DFT-PBEsol run on cubic ordered Sr₀.₅Ba₀.₅ (Pm-3m) finished: volume = 55.2 Å³ per atom
DFT (LDA) run on rhombohedral La₂SH₄ (R-3m) finished: computed minimum direct band gap = 1.714 eV